{"compound": "β-YF3-type gadolinium fluoride", "method": "r²SCAN", "Gd RMS displacement per axis at 298 K [Å]": 0.066, "F RMS displacement per axis at 298 K [Å]": 0.094}
{"compound": "Y4Zr3O12", "space_group": "P1, #1", "method": "r²SCAN", "remark": "signs depend on the cell's orientation", "e31 component of the piezoelectric stress tensor [C/m2]": -0.05, "e32 component of the piezoelectric stress tensor [C/m2]": -0.67, "e33 component of the piezoelectric stress tensor [C/m2]": -0.12, "e34 component of the piezoelectric stress tensor [C/m2]": 0.13, "e35 component of the piezoelectric stress tensor [C/m2]": 0.25, "e36 component of the piezoelectric stress tensor [C/m2]": 0.21}
{"compound": "Ho2HgO4", "space_group": "C2/m, #12", "method": "r²SCAN", "mean on-site interatomic force constant (IFC) for Ho [N/m]": 236, "mean on-site interatomic force constant (IFC) for Hg [N/m]": 258, "mean on-site interatomic force constant (IFC) for O [N/m]": 179}
{"compound": "La3Cu3Sb4", "space_group": "I-43d, #220", "method": "HSE06 + spin-orbit coupling", "carrier concentration n = p in the undoped material at 300 K [cm^-3]": 7.1e+15, "carrier concentration n = p in the undoped material at 600 K [cm^-3]": 1e+18, "carrier concentration n = p in the undoped material at 900 K [cm^-3]": 7.2e+18}